DFT results

* PtYCa2Sr [P4/mmm], neutral native yttrium interstitial, 30-atom cell: DFT-PBEsol (remark: doubtful: the cell, or its vacuum, may be too small for this result) density of states within about 0.4 eV of the Fermi level 1.046 states/eV per atom
* GaAuSe2 [P4_2/m], phosphorus-on-selenium substitution, 1 in 16: MS0 computed gap between filled and empty levels 1.051 eV